DFT results

Within DFT-PBEsol, Cu2Se in Pn-3m (remark: doubtful) is found to have a mh* (harmonic average over directions) of 0.691 m₀. As measured, Cu2Se (phase not stated) has a hole mass of 0.5 m_e (300 K, approximate).